{"compound": "tetragonal TaMoO4", "space_group": "I41md", "system": "(110)-oriented surface, 4.9 Å film", "method": "r2SCAN", "vacuum work function [eV]": 5.45}
{"compound": "monoclinic Ba4TeI4", "space_group": "C2/m", "system": "(110)-oriented surface, 9.2 Å film", "method": "HSE06", "computed band-gap energy [eV]": 0.27}
{"compound": "orthorhombic Ga2InB3AsSb5", "space_group": "Pmm2", "method": "r2SCAN", "density ρ [g cm⁻³]": 5.786, "mean nearest-neighbor separation [Å]": 2.388, "lattice constant a [Å]": 3.972, "unit-cell edge length b [Å]": 12.00, "lattice constant c [Å]": 5.842, "average distance from B to its 4 nearest neighbors [Å]": 2.347}
{"compound": "monoclinic zinc silicon phosphide (ZnSiP2)", "space_group": "C2", "method": "MN12-SX", "computed band-gap energy [eV]": 1.50, "experiment": "ZnSiP2 (I-42d): band gap = 2.13 eV (77 K, pseudodirect or indirect, weak, E perpendicular to c, possibly defect-related, absorption)"}
{"compound": "InBiS2", "system": "(100)-oriented film, about 12 Å thick (on the ordered crystal's own axes), with Te for the outermost S", "method": "PBEsol", "mean nearest-neighbor separation [Å]": 2.654, "separation of the outermost nuclei along the surface normal [Å]": 11.88, "separation between a replacement atom and the closest atom in the rest of the thin film [Å]": 2.824}
{"compound": "trigonal W3MoCrN5", "space_group": "P3m1", "method": "PBEsol+DMFT", "long-time d-shell moment in the paramagnet (maximum over sites) [μ_B]": 1.705, "maximum instantaneous local moment of a d shell [μ_B]": 2.537}
{"compound": "Ti2Co2NiSi4", "space_group": "P-3m1", "system": "(11-20) surface, 5.7 Å film", "method": "LDA", "vacuum work function [eV]": 4.24}
{"compound": "rhombohedral bismuth", "space_group": "R-3m", "system": "Pb_Bi, 1 in 32", "method": "r2SCAN", "lattice constant a [Å]": 4.509, "lattice constant c [Å]": 12.57, "average distance from the impurity site to the 6 nearest atoms [Å]": 3.349, "ΔV_atom/V_atom [%]": 0.252}
{"compound": "trigonal Cs2BiF6", "space_group": "P-3m1", "system": "(10-10)-oriented surface, 22.4 Å film", "method": "r2SCAN+SOC", "remark": "doubtful: the average over energy may be far from the value at the Fermi level itself, and can even change the other way", "mean density of states in a window of roughly ±0.2 eV centred on EF [states/eV per atom]": 0.566}
{"compound": "tetragonal MnFe2Al3", "space_group": "P4/mmm", "system": "(101)-oriented surface, 10.8 Å film", "method": "rev-vdW-DF2", "computed band-gap energy [eV]": 0.00}
{"compound": "rhombohedral MgCd2Zn2Se5", "space_group": "R3m", "system": "neutral V_Se (next to 1 Cd and 3 Mg), 40-atom cell", "method": "r2SCAN", "mean outward displacement of first-shell atoms from the defect site [Å]": -0.287, "maximum host-atom displacement [Å]": 0.960}
{"compound": "tetragonal BaNi2Ga2", "space_group": "I4/mmm", "method": "r2SCAN", "volume per atom [Å3/atom]": 19.5}